When Al1 As1 P1 Y1 in #160 is calculated with r2SCAN, the electron effective mass m* is 0.52 m₀.
We ran r2SCAN+rVV10 on Si5 Sn1 in #11 ((001) biaxial strain, ε = +2%) and found that its electron effective mass m* is 0.32 m₀.
When Mo1 S1 Se3 W1 in #156 ((0001) biaxial strain, ε = -1.5%) is calculated with PBE+D3(BJ), the electron effective mass m* is 0.46 m₀.
When β-K2SO4-type barium orthosilicate is calculated with PBE, the electron effective mass m* is 0.69 m₀.